Simulation summary

Task: estimate the r²SCAN result for FeIr10B3 in Fm-3m.
Answer: computed band gap 0.00 eV